Formula, Symmetry, System, Functional, Density of states within about 0.4 eV of the Fermi energy [states/eV per atom]
InZn3Y4, No. 166, "neutral He interstitial defect, 32-site supercell", DFT (r2SCAN), 0.643